{"formula": "reaction Mo((CH3)3CN)2(N(CH3)2)* → Mo((CH3)3CN)(N(CH3)2)* + (CH3)3CN* on Mo/Si-terminated tetragonal MoSi2(110)", "xc": "harmonic transition-state theory on optB88-vdW//rev-vdW-DF2", "remark": "the same calculation in rev-vdW-DF2 missed its lab check on barriers; the saddle has no imaginary mode on a rigid slab", "log10(k1/s⁻¹), forward step, T = 200 °C": 5.1, "log10(k1/s⁻¹), forward step, T = 300 °C": 6.4, "log10(k1/s⁻¹), forward step, T = 400 °C": 7.3, "log10 of the backward rate constant in site⁻¹ s⁻¹ at 300 °C and unit coverages": -1.7}
{"formula": "SiHCH3* → CH3* + SiH* step on the Ni/Si-terminated NiSi(010) slab (bulk axes ordered b < a < c)", "xc": "harmonic transition-state theory on RPBE//rev-vdW-DF2", "log10(k1/s⁻¹), forward step, T = 200 °C": 1.5, "log10(k1/s⁻¹), forward step, T = 300 °C": 3.4, "log10(k1/s⁻¹), forward step, T = 400 °C": 4.7, "log10 of the backward rate constant in site⁻¹ s⁻¹ at 300 °C and unit coverages": 3.9}
{"formula": "I transfer to the surface (SiH2I2* → SiH2I* + I*) on the Si-terminated Mo3Si(110) slab with a preadsorbed F layer of 14.8 atoms nm⁻²", "case": "1.35 nm² cell", "xc": "harmonic transition-state theory on rev-vdW-DF2", "remark": "this method missed its lab check on clean surfaces' barriers; the surface itself rearranges; the layer rearranges into a lower form than its reference; an adsorbed state may be short-lived; it may split as it lands; the layer has a lower arrangement that the search missed; counts from the reactant's rearranged layer; the top may be too high, as its layer is in a higher form than the reactant's; may include a further rebuilding of the surface; only an estimate, as no saddle converged", "log10(k1/s⁻¹), forward step, T = 200 °C": -12.1, "log10(k1/s⁻¹), forward step, T = 300 °C": -8.0, "log10(k1/s⁻¹), forward step, T = 400 °C": -5.1}
{"formula": "Al(CH3O)I(ads) → AlI(ads) + CH3O(ads) on Al-terminated ZrAl3-type ZrAl3(110)", "xc": "harmonic transition-state theory on r2SCAN+rVV10//rev-vdW-DF2", "remark": "the same calculation in rev-vdW-DF2 missed its lab check on barriers", "log10(k1/s⁻¹), forward step, T = 200 °C": 4.6, "log10(k1/s⁻¹), forward step, T = 300 °C": 5.9, "log10(k1/s⁻¹), forward step, T = 400 °C": 6.9, "log10 of the backward rate constant in site⁻¹ s⁻¹ at 300 °C and unit coverages": 8.1}